| compound | symmetry | method | total magnetic moment per atom [μB per atom] | experiment |
|---|---|---|---|---|
| Cu3Au-type Sc₃In | - | r²SCAN | 0.47 | Sc3In (P63/mmc): saturation moment per atom 0.03 μB |
| zinc-blende GaP | F4̄3m | r²SCAN | 0.00 | - |